First-principles data

CoTa2 (space group I4/mcm), r2SCAN lattice parameters and atomic positions
functional: DFT (r2SCAN)
mean Fermi velocity v_F: 3.38 ×10⁵ m/s

YCI (space group C2/m), r²SCAN geometry, b < a < c setting
functional: DFT (r2SCAN)
remark: without dispersion, so weakly bound layers or chains may lie too far apart
mean Fermi velocity v_F: 5.53 ×10⁵ m/s

orthorhombic OsB2 (space group Pmmn), at the r2SCAN equilibrium geometry, lattice constants ordered a < c < b
functional: r2SCAN with spin–orbit coupling
mean Fermi velocity v_F: 6.41 ×10⁵ m/s

NbPbS2 (space group P6_3/mmc), r2SCAN lattice parameters and atomic positions
functional: r2SCAN with spin–orbit coupling
mean Fermi velocity v_F: 7.91 ×10⁵ m/s

LaRh2Ge2 (space group I4/mmm), r2SCAN structure
functional: LAK
mean Fermi velocity v_F: 5.68 ×10⁵ m/s

Rh2Y (space group Fd-3m), r2SCAN lattice parameters and atomic positions
functional: DFT (r2SCAN)
mean Fermi velocity v_F: 4.55 ×10⁵ m/s

Rh2As (space group Fm-3m), r2SCAN lattice parameters and atomic positions
functional: DFT-PBEsol
mean Fermi velocity v_F: 8.06 ×10⁵ m/s

In2Sr (space group P6_3/mmc), r2SCAN lattice parameters and atomic positions
functional: DFT-PBEsol
mean Fermi velocity v_F: 5.70 ×10⁵ m/s

In2Au (space group Fm-3m), r2SCAN lattice parameters and atomic positions
functional: DFT-PBEsol
mean Fermi velocity v_F: 12.4 ×10⁵ m/s

Ni2YP2 (space group I4/mmm), r2SCAN lattice parameters and atomic positions
functional: DFT (r2SCAN)
mean Fermi velocity v_F: 5.72 ×10⁵ m/s

NiP (space group Pbca), at the r2SCAN equilibrium geometry, lattice constants ordered a < c < b
functional: DFT (r2SCAN)
mean Fermi velocity v_F: 3.53 ×10⁵ m/s

PtLa (space group Cmcm), at the r2SCAN equilibrium geometry, lattice constants ordered a < c < b
functional: LAK
mean Fermi velocity v_F: 6.37 ×10⁵ m/s

Chevrel-phase Mo6LaS8, r2SCAN lattice parameters and atomic positions
functional: r2SCAN with spin–orbit coupling
mean Fermi velocity v_F: 1.61 ×10⁵ m/s

V3CAs (space group Cmcm), at the r2SCAN equilibrium geometry, lattice constants ordered a < c < b
functional: DFT (r2SCAN)
mean Fermi velocity v_F: 3.08 ×10⁵ m/s

Sn2Li7 (space group Cmmm), r²SCAN geometry, c < a < b setting
functional: DFT (r2SCAN)
mean Fermi velocity v_F: 6.17 ×10⁵ m/s

V8N (space group P4_2/mnm), r2SCAN lattice parameters and atomic positions
functional: hybrid DFT (HSE06)
mean Fermi velocity v_F: 3.42 ×10⁵ m/s